Computed values

Q: What does RPBE//rev-vdW-DF2 give for SiH(CH3)3* dissociation into Si(CH3)3* + H* on the Mo(110) surface at an acac coverage of 2.3 nm⁻² (1.75 nm² cell, acac: acetylacetonate) (remark: the layer has a lower arrangement that the search missed; the clean surface's value is doubtful; the clean surface's cell may differ in width)?
A: The ETS(covered) − ETS(clean), both relative to the gas phase is 1.06 eV.

Q: What does optB88-vdW//rev-vdW-DF2 give for the reaction Ru(CH3)Cp(CO)2* + H* → RuCp(CO)2* + CH4* on Ru(0001) precovered with 10.1 H per nm² (1.59 nm² cell) (remark: the same calculation in rev-vdW-DF2 missed its lab check on clean surfaces' barriers; the search may have missed a lower arrangement of the layer; the clean surface's value is doubtful; the clean surface's cell may differ in width)?
A: The ETS(covered) − ETS(clean), both relative to the gas phase is 0.29 eV.

Task: estimate the RPBE//rev-vdW-DF2 result for the reaction Ir(EtCp)(cod)* + O* → Ir(cyclo[CCH2CH2CHCHCH2CH2CH])(EtCp)* + OH* on Ir(211) precovered with 7.7 O per nm² (1.82 nm² cell, cod: 1,5-cyclooctadiene) (remark: the clean surface was searched harder than the layer; it binds differently on the clean surface; the clean surface's cell may differ in width).
Answer: ETS(covered) − ETS(clean), both relative to the gas phase 2.11 eV